Calculated properties

* MgHgCdS3 (P3m1, No. 156): r²SCAN formation energy per atom -0.87 eV/atom
* Fe2PtNi4 (Imm2, No. 44): BEEF-vdW (remark: doubtful: it includes the strain energy of another functional's geometry) formation energy per atom -0.04 eV/atom
* Ba2SrUO6 (Fm-3m, No. 225): PBEsol formation energy per atom -3.06 eV/atom [measured: Ba2SrUO6 (perovskite type): formation enthalpy = -3257.3 kJ/mol (298.15 K, solution calorimetry)]
* La3Cu (P4/mmm, No. 123): TM (remark: doubtful: it includes the strain energy of another functional's geometry) formation energy per atom 0.00 eV/atom
* In2AlAs2Sb (P-3m1): PET-OMat-S (machine-learned potential) formation energy per atom -0.05 eV/atom
* GaAl3P2As2 (Cmm2): r²SCAN formation energy per atom -0.63 eV/atom
* ordered Mg0.5Zn0.5MoP2 (P-3m1, No. 164): LAK (remark: doubtful: it includes the strain energy of another functional's geometry) formation energy per atom -0.42 eV/atom
* C2H6Se6 (P21/c, No. 14): SevenNet-0 (machine-learned potential) (remark: doubtful: it includes the strain energy of another functional's geometry) formation energy per atom 0.17 eV/atom
* Li4Cu5 (I4/mmm, No. 139): MACE-MPA-0 (machine-learned potential) formation energy per atom -0.04 eV/atom
* YLiO2 (P63/mmc): HSE06 formation energy per atom -3.01 eV/atom
* MnPt2Al4 (R-3m, No. 166): PBEsol formation energy per atom -0.79 eV/atom
* InAl2NAsP (Pm): PBEsol formation energy per atom -0.37 eV/atom
* NCl (F-43m, No. 216): r2SCAN+rVV10 formation energy per atom 2.73 eV/atom
* RhPdIn2 (P4/mmm), started as P4/mmm (form 1): LDA formation energy per atom -0.47 eV/atom
* AgCoRhF6 (P312, No. 149): PBEsol formation energy per atom -1.36 eV/atom
* ordered PbS0.5Te0.5 (Cmmm, No. 65): r2SCAN+rVV10 (remark: doubtful: it includes the strain energy of another functional's geometry) formation energy per atom -0.59 eV/atom